Relaxed structures from a DFT study of the aqueous cleavage of the Si-N bond of Si(NHSiH3)F2-NHSiH3 (a cluster model of silicon nitride) by water (helped by H3PO4); 3 further explicit waters

They can include metastable forms and fragments. Learned potentials proposed many of the starting structures.

An intermediate (2 F, 19 H, 2 N, 8 O, 1 P and 3 Si atoms, singlet), relaxed in B3LYP-D4 in a continuum of water:
35
pbc="F F F"
F 1.907 0.264 -0.255
Si 0.801 -0.928 -0.027
F 1.983 -2.098 -0.39
N 0.578 -1.52 1.591
Si -0.832 -1.271 2.586
N -0.163 -1.401 -1.395
Si 0.083 -2.853 -2.324
O -0.323 0.935 -3.07
O -0.002 2.477 -0.998
P -0.774 1.862 0.215
O -2.305 2.044 0.009
O -0.444 2.706 1.454
O -0.45 0.389 0.381
O 2.471 0.065 3.106
O 1.784 2.583 2.531
O -3.016 1.176 -2.303
H 1.038 -2.417 1.755
H -2.113 -1.464 1.861
H -0.842 0.067 3.219
H -0.758 -2.291 3.665
H -1.137 -1.099 -1.346
H 0.135 -4.091 -1.504
H 1.323 -2.774 -3.131
H -1.075 -2.964 -3.248
H -0.063 1.947 -1.861
H 0.197 1.026 -3.883
H -0.088 0.061 -2.671
H -2.651 1.68 -0.89
H 2.07 1.644 2.725
H 1.882 -0.515 2.565
H 3.371 -0.156 2.821
H 0.525 2.624 1.897
H 2.458 2.946 1.935
H -2.148 1.049 -2.748
H -3.421 0.294 -2.274

An intermediate (2 F, 19 H, 2 N, 8 O, 1 P and 3 Si atoms, singlet), relaxed in B3LYP-D4 in a continuum of water:
35
pbc="F F F"
F 2.012 0.517 -2.588
Si 1.314 -0.218 -1.224
F 2.854 -0.752 -0.719
N 1.179 -1.865 -2.289
Si 0.236 -3.244 -1.603
N 1.604 1.445 -0.247
Si 3.011 1.548 0.875
O -0.281 0.265 -1.728
O -2.277 0.754 -0.284
P -2.925 -0.475 0.47
O -1.735 -1.235 1.163
O -3.771 0.152 1.634
O -3.779 -1.329 -0.388
O 0.589 -0.977 0.168
O -0.722 2.351 1.389
O -2.393 1.487 3.388
H 0.787 -1.608 -3.203
H 0.94 -3.738 -0.406
H 0.225 -4.297 -2.646
H -1.136 -2.786 -1.335
H 1.674 2.197 -0.943
H 2.887 2.841 1.587
H 2.916 0.436 1.838
H 4.255 1.526 0.086
H -3.244 0.658 2.343
H 0.749 1.677 0.292
H -1.348 1.943 0.751
H -0.804 -1.114 0.741
H -0.302 0.767 -2.555
H 2.136 -2.172 -2.5
H -1.469 0.536 -0.906
H 1.225 -1.35 0.793
H -0.784 3.306 1.235
H -1.687 1.855 2.801
H -1.934 0.899 4.009
